Task: estimate the DFT (PBE) result for the (100) surface of tetragonal ordered Ge0.5Si0.5O2 (P-421m, tetragonal) (4.4 Å thick layer).
Answer: ionisation energy 7.9 eV

Q: What does DFT (PBEsol) give for the (11-20) surface of trigonal Al2GaSb3 (P3m1, trigonal) (6.6 Å thick layer)?
A: The ionisation energy is 4.7 eV.

Q: What does r2SCAN meta-GGA give for a 2D slab of GeS (germanium monosulfide)?
A: The ionisation energy is 4.8 eV.

Q: What does HSE06@PBE give for the (100) surface of orthorhombic magnesium germanium nitride (13.7 Å thick layer)?
A: The ionisation energy is 5.8 eV.